DFT results

When AlNb3 (Cmcm) is calculated with r2SCAN meta-GGA, the volume is 17 A^3/atom.

When Ba3Y2O6 (I4/mmm) is calculated with r2SCAN meta-GGA, the volume is 19 A^3/atom.

When Sr7CaAl16Si16O64 (P-3) is calculated with r2SCAN meta-GGA, the volume is 14 A^3/atom.

When Mo2La2O9 (P1) is calculated with r2SCAN+rVV10, the volume is 14 A^3/atom.